Within r²SCAN, La<sub>2</sub>PdPt<sub>4</sub>As<sub>3</sub> (lanthanum palladium platinum arsenide) [P-4m2] is found to have an average Bader volume per La atom of 21.0 Å3, an average Bader volume per Pd atom of 17.6 Å3, an average Bader volume per Pt atom of 21.4 Å3 and an average Bader volume per As atom of 17.3 Å3.